Simulation summary

[HSE06] AsLi3SSe3 [Cm]: formation energy per atom = -0.84 eV atom⁻¹
[PET-OMAD-S (machine-learned potential)] Al5GaSn [P4/mmm]: formation energy per atom = 0.13 eV atom⁻¹